r2SCAN run on MnRh2Al3 [P4/mmm] (remark: doubtful; without LO-TO splitting) finished: ω_max(Γ) = 397 cm^-1
Hartree-Fock run on AgNaCdSiS4 [I-4], on the lattice of AgCuCdSiS4 (remark: doubtful: it relaxed to a cell whose proportions differ from the given one's by over 8%; without LO-TO splitting) finished: ω_max(Γ) = 554 cm^-1
PBEsol run on AuAsTe4 [C2/m], +1.5% uniaxial strain along [100], other dimensions held (remark: without LO-TO splitting) finished: ω_max(Γ) = 153 cm^-1
MACE-MPA-0 (machine-learned potential) run on SrIrRhO6 [P312] (remark: without LO-TO splitting) finished: ω_max(Γ) = 598 cm^-1